Simulation summary

scheelite-type CaMoO4 (I41/a) by BLYP (remark: the highest of several in any direction) → wavenumber of the LO mode at the zone centre 867 cm^-1